bare Si(100), with buckled dimers (p(2×2)), one impact of a neutral 12 eV H atom, incident along the normal, on a line that passes 1.79 Å from Si at the top and 0.84 Å from Si 1.4 Å below the top, slab at 0 K, depths below the host's highest atom, negative above it | r2SCAN molecular dynamics (remark: one trajectory, not a mean) | kinetic energy of the target slab 85.3 fs into the simulation 0.29 eV